Simulation summary

crystal  method  shortest B-Mo distance (adsorbate B, surface Mo) [angstrom]  shortest H-Mo distance (adsorbate H, surface Mo) [angstrom]  r(B–H) within the adsorbate [angstrom]  r(B–O) within the adsorbate [angstrom]  r(O–H) within the adsorbate [angstrom]
adsorbed BHOH on Mo(110)  rev-vdW-DF2  2.19  1.84  1.34  1.37  0.97